Computed values

## BCl₃ adsorption complex on clean Pd(111), non-dissociative adsorption, θ = 0.95 nm⁻²
vdW-DF2 results
shortest adsorbate–surface B–Pd distance: 2.15 Å